DFT results

LDA gives CoNb4Te4 (space group I4/m) a bulk modulus of 75 GPa. LDA predicts that Ga7Ru8V7 (space group #65) has a bulk modulus of 218 GPa. r²SCAN predicts that Be2GeN4Si (space group #31) has a bulk modulus of 221 GPa. r²SCAN predicts that niobium diphosphide (space group #12) has a bulk modulus of 160 GPa.